Computed values

reaction Ru(CH3C(O)CHC(CH2)O)(acac)(CO)2* → Ru(acac)(CO)2* + CH3C(O)CHC(CH2)O* on Ru(10-11), acac: acetylacetonate | rev-vdW-DF2 (remark: close to its periodic image, so may depend on the cell's size) | Ru-O bond length in the transition state (breaking bond): 2.64 Å | magnitude of the imaginary frequency at the transition state in the rigid-slab approximation: 60 cm-1 | Q_ads^TS (Bader, net): -1.92 e | ZPE correction to E_a,fwd: -0.05 eV